r2SCAN+rVV10//rev-vdW-DF2 gives the reaction Rh(MeCp)(chd)* → Rh(cyclo[CH2CHCHCHCHCH])(MeCp)* + H* on Rh(111) precovered with 7.6 O per nm² (1.57 nm² cell, chd: 1,3-cyclohexadiene) (remark: the same calculation in rev-vdW-DF2 missed its lab check on clean surfaces' barriers; the layer has a lower arrangement that the search missed; the layer rearranges into a higher form than its reference, and a lower one may exist; the search may have missed a lower arrangement of the layer; the slab's lower magnetic state isn't used; it binds differently on the clean surface) a difference in gas-referenced transition-state energy between the covered and clean surfaces (covered − clean) of 0.19 eV.
optB88-vdW//rev-vdW-DF2 gives Ir(acac)(CO)$_{2}$* → Ir(CH$_{3}$C(O)CC(CH$_{3}$)O)(CO)$_{2}$* + H* on Ir(111) with an Zn precoverage of 15.5 per nm² (1.61 nm² cell, acac: acetylacetonate) (remark: the same calculation in rev-vdW-DF2 missed its lab check on clean surfaces' barriers; it binds differently on the clean surface) a difference in gas-referenced transition-state energy between the covered and clean surfaces (covered − clean) of 3.69 eV.
RPBE//rev-vdW-DF2 predicts that the reaction SiH3CH3* → CH3* + SiH3* on Ni/Si-terminated NiSi(111) precovered with 0.6 iPr-dad per nm² (1.54 nm² cell, iPr-dad: 1,4-diisopropyl-1,4-diazabutadiene) (remark: a lower path, on which other bonds change too, may exist; the clean surface was searched harder than the layer; the clean surface's cell may differ in width; it binds differently on the clean surface) has a difference in gas-referenced transition-state energy between the covered and clean surfaces (covered − clean) of 0.44 eV.
RPBE//rev-vdW-DF2 predicts that CoH(PF$_{3}$)$_{4}$* dissociation to Co(PF$_{3}$)$_{4}$* and H* on the Co/Si-terminated CoSi(100) surface at a preadsorbed CH$_{3}$ coverage of 5.1 nm⁻² (1.56 nm² cell) (remark: the barrier may be too high, as the path starts above the reactants' lowest state; the clean surface's value is doubtful) has a difference in gas-referenced transition-state energy between the covered and clean surfaces (covered − clean) of 1.20 eV.
r2SCAN+rVV10//rev-vdW-DF2 gives the reaction Ni(acac)2* → Ni(acac)* + acac* on Al/Ni-terminated NiAl(110) precovered with 7.3 CH3 per nm² (1.64 nm² cell, acac: acetylacetonate) (remark: the same calculation in rev-vdW-DF2 missed its lab check on clean surfaces' barriers; the layer rearranges into a higher form than its reference, and a lower one may exist; getting through the layer probably has a higher barrier; DFT didn't follow the whole path; it binds differently on the clean surface; the clean surface's value is doubtful) a difference in gas-referenced transition-state energy between the covered and clean surfaces (covered − clean) of 1.01 eV.
RPBE//rev-vdW-DF2 predicts that the reaction Ti(N(CH3)2)2Cl2* → Ti(N(CH3)2)Cl2* + N(CH3)2* on Al-terminated γ-TiAl(110) precovered with 5.8 C2H5 per nm² (1.37 nm² cell) (remark: the surface itself rearranges; may include the slab's own magnetism; the layer rearranges into a higher form than its reference, and a lower one may exist; may include a further rebuilding of the surface; only an estimate, as no saddle converged; it binds differently on the clean surface) has a difference in gas-referenced transition-state energy between the covered and clean surfaces (covered − clean) of 4.69 eV.
RPBE//rev-vdW-DF2 predicts that SiH$_{2}$I$_{2}$* → SiHI$_{2}$* + H* on Ru/Si-terminated RuSi(110) (CsCl-type) with 12.3 O per nm² already adsorbed (0.97 nm² cell) (remark: the layer has a lower arrangement that the search missed; the surface itself rearranges; counts from the reactant's rearranged layer; the search may have missed a lower arrangement of the layer; may include a further rebuilding of the surface; it binds differently on the clean surface; the clean surface's value is doubtful) has a difference in gas-referenced transition-state energy between the covered and clean surfaces (covered − clean) of 2.13 eV.
RPBE//rev-vdW-DF2 predicts that *CH$_{3}$CH(CH$_{3}$)OH → *CH$_{3}$CH(CH$_{2}$)OH + *H on Mo(110) predosed with bromine to 5.3 atoms nm⁻² (1.12 nm² cell) has a difference in gas-referenced transition-state energy between the covered and clean surfaces (covered − clean) of 0.63 eV.